Simulation summary

We ran r2SCAN on a neutral As vacancy defect (Vac_{As}) (3-fold site) in LaAs5 (P21/m) (36-atom cell, As-rich) (remark: doubtful: a label or description may not fit the structure that was computed) and found that its defect formation energy is 0.6 eV.

When MoCoP (Pnma) is calculated with PBEsol+DMFT, the highest long-lived on-site d-electron moment in the paramagnetic (PM) phase is 0.116 μB and the maximum instantaneous local moment of a d shell is 1.753 μB.

When Ti3Te2 (I4/mmm) is calculated with r2SCAN+D3(BJ), the enthalpy of formation is -0.6 eV per atom.

We ran vdW-DF-cx on the (001) surface of ordered Si0.5Sn0.5 (P4322) (7.4 Å film, hydrogen-capped) and found that its ionization potential is 5.3 eV.